DFT results

crystal; symmetry; case; theory; V/N [Å^3/atom]
In2Ca; #194; +4.5% (11-20) biaxial strain; PET-OMat-S (machine-learned potential); 29.5